r2SCAN+U+rVV10 predicts that FeOCl (space group Pmmn) has a single-crystal elastic constant C11 of 159 GPa, a single-crystal elastic constant C12 of 54.4 GPa, a single-crystal elastic constant C13 of 15.1 GPa, a single-crystal elastic constant C22 of 155 GPa, a single-crystal elastic constant C23 of 15.2 GPa and a single-crystal elastic constant C33 of 33.6 GPa. r²SCAN gives orthorhombic intermetallic CoRh₂Ir₂ (space group Immm, no. 71) a single-crystal elastic constant C44 of 200 GPa, a single-crystal elastic constant C55 of 123 GPa and a single-crystal elastic constant C66 of 212 GPa. r²SCAN predicts that orthorhombic URe₂ has a single-crystal elastic constant C11 of 315 GPa, a single-crystal elastic constant C12 of 179 GPa, a single-crystal elastic constant C13 of 178 GPa, a single-crystal elastic constant C22 of 278 GPa, a single-crystal elastic constant C23 of 162 GPa and a single-crystal elastic constant C33 of 190 GPa. r2SCAN+rVV10 predicts that triclinic C₂₄H₂₁F₂NO₃ (space group P1, no. 1) has a single-crystal elastic constant C45 of -0.4 GPa, a single-crystal elastic constant C46 of 0.4 GPa and a single-crystal elastic constant C56 of -0.9 GPa. r²SCAN predicts that monoclinic Ba₃Sn₄Ge₂ (barium tin germanide) (space group C2/m, no. 12) has a single-crystal elastic constant C11 of 83.8 GPa, a single-crystal elastic constant C12 of 11.0 GPa, a single-crystal elastic constant C13 of 20.5 GPa, a single-crystal elastic constant C22 of 77.7 GPa, a single-crystal elastic constant C23 of 39.4 GPa and a single-crystal elastic constant C33 of 61.2 GPa. r²SCAN gives cubic Mn₂RuSi (manganese ruthenium silicide) (space group F-43m, no. 216) a single-crystal elastic constant C11 of 173 GPa, a single-crystal elastic constant C12 of 138 GPa and a single-crystal elastic constant C44 of 122 GPa. r²SCAN predicts that Pd3Pt2Zn3 (space group Immm) has a single-crystal elastic constant C44 of 60.8 GPa, a single-crystal elastic constant C55 of 84.7 GPa and a single-crystal elastic constant C66 of 83.6 GPa. r²SCAN gives Sc5Ir4Pt (space group P4/mmm) a single-crystal elastic constant C11 of 276 GPa, a single-crystal elastic constant C12 of 97.1 GPa, a single-crystal elastic constant C13 of 144 GPa, a single-crystal elastic constant C33 of 236 GPa, a single-crystal elastic constant C44 of 81.3 GPa and a single-crystal elastic constant C66 of 74.7 GPa. r²SCAN gives triclinic BaAsF₅ (space group P-1, no. 2) a single-crystal elastic constant C45 of 2.6 GPa, a single-crystal elastic constant C46 of 1.6 GPa and a single-crystal elastic constant C56 of 3.4 GPa. r²SCAN predicts that monoclinic Ba₂(TeO₂)(TeO₃) (space group Pm, no. 6) has a single-crystal elastic constant C11 of 84.0 GPa, a single-crystal elastic constant C12 of 41.8 GPa, a single-crystal elastic constant C13 of 24.2 GPa, a single-crystal elastic constant C22 of 87.7 GPa, a single-crystal elastic constant C23 of 23.4 GPa and a single-crystal elastic constant C33 of 65.4 GPa. r2SCAN+rVV10 gives Y3In3TiTe8 (space group R-3m) a single-crystal elastic constant C11 of 63.4 GPa, a single-crystal elastic constant C12 of 15.1 GPa, a single-crystal elastic constant C13 of 17.7 GPa, a single-crystal elastic constant C33 of 49.5 GPa, a single-crystal elastic constant C44 of 28.3 GPa and a single-crystal elastic constant C14 of -10.7 GPa. r²SCAN predicts that tetragonal LaYZn₂As₂O₂ (space group P4mm, no. 99) has a single-crystal elastic constant C11 of 182 GPa, a single-crystal elastic constant C12 of 36.0 GPa, a single-crystal elastic constant C13 of 43.6 GPa, a single-crystal elastic constant C33 of 109 GPa, a single-crystal elastic constant C44 of 16.9 GPa and a single-crystal elastic constant C66 of 44.7 GPa. r2SCAN+U gives triclinic La₄V₅Si₄O₂₂ (space group P-1, no. 2) a single-crystal elastic constant C45 of 0.8 GPa, a single-crystal elastic constant C46 of -3.1 GPa and a single-crystal elastic constant C56 of 3.1 GPa. r²SCAN gives triclinic Ba₂Ir₂As₂N (space group P-1, no. 2) a single-crystal elastic constant C45 of 1.5 GPa, a single-crystal elastic constant C46 of 5.7 GPa and a single-crystal elastic constant C56 of -5.2 GPa. r²SCAN gives monoclinic CaCr₂Se₄ (calcium chromium selenide) (space group P2/m, no. 10) a single-crystal elastic constant C11 of 124 GPa, a single-crystal elastic constant C12 of 29.3 GPa, a single-crystal elastic constant C13 of 35.1 GPa, a single-crystal elastic constant C22 of 127 GPa, a single-crystal elastic constant C23 of 26.9 GPa and a single-crystal elastic constant C33 of 77.4 GPa. r²SCAN gives orthorhombic intermetallic CaLaPt₂ (space group Amm2, no. 38) a single-crystal elastic constant C44 of 25.1 GPa, a single-crystal elastic constant C55 of 39.9 GPa and a single-crystal elastic constant C66 of 36.1 GPa. r²SCAN gives monoclinic intermetallic Sr₈RhAu₂ (space group C2/m, no. 12) a single-crystal elastic constant C46 of 4.0 GPa. r²SCAN gives orthorhombic Sr₃Cu₂O₅ (strontium copper oxide) (space group Immm, no. 71) a single-crystal elastic constant C44 of 89.8 GPa, a single-crystal elastic constant C55 of 47.7 GPa and a single-crystal elastic constant C66 of 52.9 GPa. r²SCAN predicts that MgTi4Ru5 (space group P4/mmm) has a single-crystal elastic constant C11 of 397 GPa, a single-crystal elastic constant C12 of 115 GPa, a single-crystal elastic constant C13 of 103 GPa, a single-crystal elastic constant C33 of 322 GPa, a single-crystal elastic constant C44 of 77.9 GPa and a single-crystal elastic constant C66 of 89.9 GPa. r²SCAN predicts that monoclinic AgCu₂F₈ (silver copper fluoride) (space group P2₁/c, no. 14) has a single-crystal elastic constant C46 of -2.6 GPa. r²SCAN predicts that Zr6PdBi2 (space group P-62m) has a single-crystal elastic constant C11 of 192 GPa, a single-crystal elastic constant C12 of 85.4 GPa, a single-crystal elastic constant C13 of 77.1 GPa, a single-crystal elastic constant C33 of 165 GPa and a single-crystal elastic constant C44 of 70.0 GPa. r²SCAN predicts that orthorhombic HfZr₂Ir₂PdAl₃ (space group Amm2, no. 38) has a single-crystal elastic constant C44 of 76.6 GPa, a single-crystal elastic constant C55 of 99.4 GPa and a single-crystal elastic constant C66 of 104 GPa. r²SCAN predicts that orthorhombic aluminum magnesium boride has a single-crystal elastic constant C11 of 528 GPa, a single-crystal elastic constant C12 of 47.4 GPa, a single-crystal elastic constant C13 of 98.0 GPa, a single-crystal elastic constant C22 of 479 GPa, a single-crystal elastic constant C23 of 49.1 GPa and a single-crystal elastic constant C33 of 480 GPa. r²SCAN predicts that orthorhombic La₂IrPdGe₄ (lanthanum iridium palladium germanide) (space group Amm2, no. 38) has a single-crystal elastic constant C44 of 51.3 GPa, a single-crystal elastic constant C55 of 49.2 GPa and a single-crystal elastic constant C66 of 34.4 GPa. r2SCAN+rVV10 gives monoclinic ordered Sn₀.₅Ge₀.₅S₂ (space group C2/m, no. 12) a single-crystal elastic constant C44 of 45.4 GPa, a single-crystal elastic constant C55 of 30.2 GPa, a single-crystal elastic constant C66 of 19.3 GPa, a single-crystal elastic constant C15 of -10.6 GPa, a single-crystal elastic constant C25 of -12.3 GPa and a single-crystal elastic constant C35 of -39.9 GPa. r2SCAN+rVV10 gives triclinic C₁₄H₂₄Cu₂O₁₈ (space group P-1, no. 2) a single-crystal elastic constant C24 of 1.5 GPa, a single-crystal elastic constant C25 of -1.1 GPa, a single-crystal elastic constant C26 of -2.7 GPa, a single-crystal elastic constant C34 of -0.4 GPa, a single-crystal elastic constant C35 of 1.4 GPa and a single-crystal elastic constant C36 of 1.1 GPa. r²SCAN predicts that tetragonal intermetallic ScHfIn₆ (space group P4/mmm, no. 123) has a single-crystal elastic constant C11 of 110 GPa, a single-crystal elastic constant C12 of 55.2 GPa, a single-crystal elastic constant C13 of 55.2 GPa, a single-crystal elastic constant C33 of 109 GPa, a single-crystal elastic constant C44 of 19.4 GPa and a single-crystal elastic constant C66 of 19.8 GPa. r²SCAN predicts that RbSbBrF3 (space group P-1) has a single-crystal elastic constant C44 of 7.9 GPa, a single-crystal elastic constant C55 of 10.2 GPa, a single-crystal elastic constant C66 of 10.8 GPa, a single-crystal elastic constant C14 of 0.2 GPa, a single-crystal elastic constant C15 of -4.8 GPa and a single-crystal elastic constant C16 of -0.8 GPa. r²SCAN predicts that hexagonal intermetallic CaNi₅ (space group P6/mmm, no. 191) has a single-crystal elastic constant C11 of 213 GPa, a single-crystal elastic constant C12 of 87.6 GPa, a single-crystal elastic constant C13 of 93.2 GPa, a single-crystal elastic constant C33 of 294 GPa and a single-crystal elastic constant C44 of 74.7 GPa. r²SCAN predicts that monoclinic intermetallic CaZnGa (space group C2/m, no. 12) has a single-crystal elastic constant C44 of 42.1 GPa, a single-crystal elastic constant C55 of 34.2 GPa, a single-crystal elastic constant C66 of 47.8 GPa, a single-crystal elastic constant C15 of 1.4 GPa, a single-crystal elastic constant C25 of 9.2 GPa and a single-crystal elastic constant C35 of 0.6 GPa. r²SCAN gives orthorhombic intermetallic TaCoNiRh (space group Pmmm, no. 47) a single-crystal elastic constant C11 of 365 GPa, a single-crystal elastic constant C12 of 190 GPa, a single-crystal elastic constant C13 of 206 GPa, a single-crystal elastic constant C22 of 369 GPa, a single-crystal elastic constant C23 of 168 GPa and a single-crystal elastic constant C33 of 410 GPa. r2SCAN+rVV10 predicts that monoclinic Cs₂Sn₃Sb₂S₁₀ (space group P2₁/c, no. 14) has a single-crystal elastic constant C44 of 10.0 GPa, a single-crystal elastic constant C55 of 12.5 GPa, a single-crystal elastic constant C66 of 11.7 GPa, a single-crystal elastic constant C15 of 4.7 GPa, a single-crystal elastic constant C25 of 1.5 GPa and a single-crystal elastic constant C35 of 1.0 GPa.